Computed values

With DFT (r2SCAN), we obtain for the N-N pair (N_Si–Nᵢ) in diamond cubic silicon (charge 0, C2 symmetry, local vibrational mode: the 4th highest of 4, shared by the defect's N and N) a mode KE fraction on one Si at 1.79 Å from defect N (lower of 2 values) of 0.02 and an angle between ⟨111⟩ and the displacement of one of the two N atoms in the defect of 7 degrees.

Calculations on a vacancy of Hf next to interstitial H in HfZrO4 (Pc) (polar orthorhombic phase, Hf and Zr in alternate (001) planes, charge -3, C1 symmetry, local vibrational mode: the highest of 2, mainly a stretch of O-H) with DFT (r2SCAN) yield a mode kinetic energy fraction on the defect H of 0.94 and a squared amplitude of the normalised mass-weighted eigenvector on one O atom at a distance of 0.97 Å from the defect H of 0.06.

Calculations on the B-H pair (B_Be–Hᵢ) in wurtzite beryllium oxide (charge -2, C1 symmetry, local vibrational mode: the highest of 3, mainly a stretch of B-H) with DFT (r2SCAN) yield a mode kinetic energy fraction on the defect H of 0.92, a mode kinetic energy fraction on the defect B of 0.07 and a vibration angle of the defect's H atom with respect to the c-axis of 63 degrees.

Calculations on interstitial N in beta-silicon nitride (charge +1, C1 symmetry, local vibrational mode: the 2nd highest of 2, mainly a stretch of Si-N, in a phonon gap) with DFT (r2SCAN) (remark: the structure may be metastable in r2SCAN; may lie within the host's longitudinal optical band) yield a mode kinetic energy fraction on the defect N of 0.52, a fraction of the mode's kinetic energy on a Si atom 1.77 Å from the defect's N atom of 0.15, a normalised kinetic energy distribution (KED) weight in the mode for a neighbouring N atom 1.25 Å away from the defect's N of 0.13, a fraction of the mode's kinetic energy on a Si atom 1.84 Å from the defect's N atom of 0.04 and a vibration angle of the defect's N atom with respect to the c-axis of 86 degrees.

With DFT (r2SCAN), we obtain for the Si-N pair (Si_Hf–Nᵢ) in monoclinic hafnia (P2₁/c, #14) (charge +3, C1 symmetry, local vibrational mode: the highest of 4) a mode kinetic energy fraction on the defect N of 0.73, a squared amplitude of the normalised mass-weighted eigenvector on one O atom at a distance of 1.36 Å from the defect N of 0.13, a squared amplitude of the normalised mass-weighted eigenvector on one O atom at a distance of 1.38 Å from the defect N of 0.07, a squared amplitude of the normalised mass-weighted eigenvector on one O atom at a distance of 1.44 Å from the defect N of 0.04 and a mode kinetic energy fraction on the defect Si of 0.03.

Calculations on a N-for-O substitution in zincite (zinc oxide) (charge -1, C3v symmetry, local vibrational mode: the 3rd highest of 3, mostly of atoms other than the defect's N, in a phonon gap) with DFT (r2SCAN) yield a maximum kinetic energy distribution (KED) fraction among the 3 zinc atoms 1.91 Å from the defect's nitrogen of 0.19, a 2nd largest fractional contribution to the mode kinetic energy among the 3 Zn neighbours 1.91 Å away from the N of the defect of 0.18, a kinetic energy fraction of the mode localised on the 3rd largest contributor of the 3 Zn neighbours at 1.91 Å from the defect N of 0.18 and a fraction of the mode's kinetic energy on a Zn atom 1.92 Å from the defect's N atom of 0.17.

With DFT (r2SCAN), we obtain for the C-Ca pair (C_O–Ca_Ga) in beta-gallium(III) oxide (charge 0, at a 6-fold site of Ga and a 3-fold site of O, C1 symmetry, local vibrational mode: the only one, mainly a stretch of O-C) a mode kinetic energy fraction on the defect C of 0.64 and a squared amplitude of the normalised mass-weighted eigenvector on one O atom at a distance of 1.43 Å from the defect C of 0.34.

Calculations on the C-Zn pair (C_Al–Zn_Al) in α-aluminum oxide (charge +2, C1 symmetry, local vibrational mode: the highest of 3, mainly a stretch of O-C) with DFT (r2SCAN) yield a mode kinetic energy fraction on the defect C of 0.74, a squared amplitude of the normalised mass-weighted eigenvector on one O atom at a distance of 1.28 Å from the defect C of 0.19, a squared amplitude of the normalised mass-weighted eigenvector on one O atom at a distance of 1.30 Å from the defect C of 0.03, a squared amplitude of the normalised mass-weighted eigenvector on one O atom at a distance of 1.31 Å from the defect C of 0.02 and a vibration angle of the defect's C atom with respect to the c-axis of 89 degrees.

With DFT (r2SCAN), we obtain for the C-H pair (C_S–Hᵢ) in tungstenite (tungsten disulfide) (P6₃/mmc, #194) (2H polytype, at the measured lattice, charge -1, C3v symmetry, local vibrational mode: the 2nd highest of 4, a bend or wag of H across its bond to C, 2-fold degenerate) a mode kinetic energy fraction on the defect H of 0.89 and a mode kinetic energy fraction on the defect C of 0.11.

With DFT (r2SCAN), we obtain for Sn on Ga's site next to interstitial O in InGaZnO4 (P2/m) (Ga and Zn ordered in rows, charge -1, Cs symmetry, local vibrational mode: the highest of 2 found about its light atoms, mainly a stretch of Sn-O) (remark: further local modes may be missing) a mode kinetic energy fraction on the defect O of 0.47, a fraction of the mode's kinetic energy on a nearby O atom (largest contribution among 3 such atoms) of 0.19, a squared amplitude of the normalised mass-weighted eigenvector on a nearby O atom (2nd largest value among 3 such atoms) of 0.14, a normalised kinetic energy distribution (KED) weight of the O atom contributing 3rd most to the mode out of 3 nearby of 0.12 and a fraction of the mode's kinetic energy on a Sn atom 1.93 Å from the defect's O atom of 0.02.

Calculations on the La-H pair (La_Zr–Hᵢ) in monoclinic zirconium dioxide (charge -2, C1 symmetry, local vibrational mode: the 3rd highest of 3) with DFT (r2SCAN) yield a mode kinetic energy fraction on the defect H of 0.85, a squared amplitude of the normalised mass-weighted eigenvector on one O atom at a distance of 2.32 Å from the defect H of 0.06 and a squared amplitude of the normalised mass-weighted eigenvector on one O atom at a distance of 2.26 Å from the defect H of 0.03.

With DFT (r2SCAN), we obtain for the O-H pair (O_C–Hᵢ) in 4H-silicon carbide (4H polytype, charge -1, C1 symmetry, local vibrational mode: the highest of 4) a mode kinetic energy fraction on the defect H of 0.98 and a vibration angle of the defect's H atom with respect to the c-axis of 86 degrees.

Calculations on the H-H pair (Hᵢ–Hᵢ) in zinc-blende boron arsenide (charge 0, C3v symmetry, local vibrational mode: the 6th highest of 6, mostly of atoms other than the defect's H and H, in a phonon gap) with DFT (r2SCAN) (remark: the cell may be too small) yield a fraction of the mode's kinetic energy on a B atom 1.18 Å from the defect's H atom of 0.86, a mode KE fraction carried by the defect H closest to B of 0.06 and a squared amplitude of the normalised mass-weighted eigenvector on one As atom at a distance of 1.50 Å from the defect H of 0.02.

Calculations on a P-for-Ga substitution in alpha-gallium nitride (charge +2, C3v symmetry, local vibrational mode: the 4th highest of 5, 2-fold degenerate, in a phonon gap) with DFT (r2SCAN) yield a mode kinetic energy fraction on the defect P of 0.29, a fraction of the mode's kinetic energy on an N atom 1.69 Å from the defect's P (larger fraction of 2 such atoms) of 0.10, a fraction of the mode's kinetic energy on an N atom 1.70 Å from the defect's P (larger fraction of 2 such atoms) of 0.09, a fractional contribution to the mode's kinetic energy from the smaller contributor of 2 nitrogen atoms 1.69 Å from the defect's phosphorus of 0.09 and a fractional contribution to the mode's kinetic energy from the smaller contributor of 2 nitrogen atoms 1.70 Å from the defect's phosphorus of 0.07.

With DFT (r2SCAN), we obtain for the Sn-O pair (Sn_Si–Oᵢ) in alpha-quartz silica (charge 0, C1 symmetry, local vibrational mode: the only one, in a phonon gap) a normalised kinetic energy distribution (KED) weight in the mode for a neighbouring O atom 1.51 Å away from the defect's O of 0.55, a mode kinetic energy fraction on the defect O of 0.24, a fraction of the mode's kinetic energy on a nearby Si atom of 0.15 and a vibration angle of the defect's O atom with respect to the c-axis of 26 degrees.

Calculations on the C-H pair (C_S–Hᵢ) in molybdenite (molybdenum disulphide) (P6₃/mmc, #194) (2H polytype, at the measured lattice, charge -1, C3v symmetry, local vibrational mode: the 3rd highest of 5) with DFT (r2SCAN) yield a mode kinetic energy fraction on the defect C of 0.83, a mode kinetic energy fraction on the defect H of 0.07, a maximum kinetic energy distribution (KED) fraction among the 3 molybdenum atoms 2.12 Å from the defect's carbon of 0.03, a 2nd largest fractional contribution to the mode kinetic energy among the 3 Mo neighbours 2.12 Å away from the C of the defect of 0.03, a kinetic energy fraction of the mode localised on the 3rd largest contributor of the 3 Mo neighbours at 2.12 Å from the defect C of 0.03 and a vibration angle of the defect's C atom with respect to the c-axis of 0 degrees.

Calculations on a C-for-As substitution in CuAu-I ordered GaInAs₂ (In and Ga in alternate (001) planes (the real alloy is mostly random), charge -1, C2v symmetry, local vibrational mode: the highest of 3) with DFT (r2SCAN) yield a mode kinetic energy fraction on the defect C of 0.93, a mode KE fraction on one Ga at 2.05 Å from defect C (higher of 2 values) of 0.03, a mode KE fraction on one Ga at 2.05 Å from defect C (lower of 2 values) of 0.03 and a vibration angle of the defect's C atom with respect to the c-axis of 90 degrees.